Calculated properties

Mg4Ag4BiSb3 (I4mm)
functional: WC
remark: doubtful: it includes the strain energy of another functional's geometry
energy of mixing from MgAgBi and MgAgSb in the P4/nmm structure: 4.148 meV/atom

Co5NiAl6 (P2/m)
functional: r2SCAN
density of states within about 0.4 eV of the Fermi level: 0.512 states/eV per atom

Ga6Te5Se (Cm), atomically thin sheet, layer number N = 1
functional: r²SCAN+D4
calculated smallest direct gap: 1.776 eV

Nb3Pd2 (I4/mmm), (101) facet, thickness t = 5.5 Å
functional: SevenNet-l3i5 (machine-learned potential)
surface energy: 1.73 J/m²

Y4AuCu2Zn (R-3m), (10-10) facet, thickness t = 4.3 Å
functional: HSE06
density of states within about 0.2 eV of the Fermi level: 0.969 states/eV per atom

KLaSiSe4 (P21), neutral lanthanum vacancy defect (Vac_{La}), 28 atoms per supercell
functional: r2SCAN
mean outward shift of the defect site's first shell of neighbours: -0.047 Å
largest shift of a host atom: 1.438 Å

perovskite lanthanum yttriate, lutetium substituting for lanthanum (Lu_{La}), 1 in every 8 substituted
functional: PBEsol
lattice constant a: 6.019 Å
lattice constant b: 8.454 Å
lattice constant c: 5.808 Å
mean distance from the doped site to its 6 nearest neighbours: 2.355 Å
change in volume per atom: -1.179 %

AlB2PAs2 (Imm2), (100) facet, thickness t = 7.0 Å
functional: HLE17
electron affinity: 5.48 eV

CsVS2 (C2/c)
functional: PBEsol
volume: 28.9 Å³ per atom

ScSb5Se3Te6 (Cm), atomically thin sheet, 2L
functional: MS1
remark: doubtful
ionization potential: 5.08 eV

Hf5PtZn4 (P4/mmm), (101) facet, thickness t = 12.9 Å
functional: PET-OMat-S (machine-learned potential)
surface energy: 1.59 J/m²

Sc2GaAlN4 (I-4), neutral aluminum vacancy defect (Vac_{Al}), 32 atoms per supercell
functional: LDA
net spin moment of the cell: 1 μB
largest spin moment on one atom: 0.248 μB